[DFT-LDA] vanadium silicide VSi2, (0001)-cut slab, roughly 8 angstroms thick: near-Fermi-level density of states (DOS, window half-width ≈ 0.2 eV) = 0.905 states/eV per atom, spin polarization near EF = -0.94 %, highest spin magnetic moment among all atomic sites = 0.396 μ_B
[r2SCAN meta-GGA] nickel silicide NiSi (Pmmn): near-Fermi-level density of states (DOS, window half-width ≈ 0.2 eV) = 0.253 states/eV per atom, mean Fermi velocity ⟨vF⟩ = 6.159 10⁵ m/s
[GGA-PBE] titanium silicide TiSi2, (001)-cut slab, thickness ≈ 8 Å, Hf substituted for the outermost Ti: near-Fermi-level density of states (DOS, window half-width ≈ 0.2 eV) = 0.534 states/eV per atom
[GGA-PBE] intermetallic CuRu3 (Pm-3m), (1 1 1) facet, 6.5 Å thick film: near-Fermi-level density of states (DOS, window half-width ≈ 0.2 eV) = 1.360 states/eV per atom, spin polarization near EF = 6.88 %, highest spin magnetic moment among all atomic sites = 0.528 μ_B
[GGA-PBEsol] B2 YRh (Pm-3m), (1 1 0) facet, 9.6 Å thick film: near-Fermi-level density of states (DOS, window half-width ≈ 0.2 eV) = 0.613 states/eV per atom
[DFT-LDA] FeB-type ZrGe (remark: doubtful): near-Fermi-level density of states (DOS, window half-width ≈ 0.2 eV) = 0.234 states/eV per atom
[GGA-PBE] intermetallic MgPb (R-3m), (11-20) facet, 5.3 Å thick film: near-Fermi-level density of states (DOS, window half-width ≈ 0.2 eV) = 0.507 states/eV per atom
[r2SCAN meta-GGA] Ta2NbSi6 (C222), (001) surface, 6.6 Å film: near-Fermi-level density of states (DOS, window half-width ≈ 0.2 eV) = 0.800 states/eV per atom